Simulation summary

## bare iridium (111) substrate, band of the antisymmetric N-C stretch of CH3 bonded to N (mixed with the rock of CH3 bonded to N; the lower in wavenumber of 2 such; one mode per cell) at the reacting site before the step NMe2* + H* → HNMe2 (earlier: HNMe2 dissociates at a bond to H), simulation cell of 1.0 nm²
r²SCAN+rVV10 results
mean bond distance of the stretching bonds: 1.469 Å
bond-projected interatomic force constant in Cartesian coordinates: 17.6 eV/Å²
proportion of the band due to the named motion: 45 %

## amorphous InGaZnO$_{4}$ with 6.9 OH/nm², band of the Ga-O stretch of OH bonded to Ga and In (one mode per cell) at the reacting site after the step O-SiH2(NHtBu)* + H2O → O-SiH2(OH)* + tBuNH2 (earlier: SiH2(NHtBu)2 binds at O-H and loses NHtBu as tBuNH2), simulation cell of 1.2 nm²
DFT (PBEsol) results
remark: one small patch, and a learned potential made the glass; the product may have lower forms
mean bond distance of the stretching bonds: 1.893 Å